Simulation summary

Calculations on As1 Eu1 P1 Zn2 (P3m1) with SevenNet-l3i5 (machine-learned potential) yield a cell volume per atom of 21.1 Å³/atom.

Calculations on Ge1 Mg1 N2 (P3m1) with PBEsol+D3 yield a cell volume per atom of 12.1 Å³/atom.

Calculations on Cd2HgS2Se (P3m1) with PET-MAD-S 1.6 (machine-learned potential) yield a cell volume per atom of 26.8 Å³/atom.

With GGA-PBE, we obtain for Cd2SSe (R-3m) a cell volume per atom of 22.1 Å³/atom.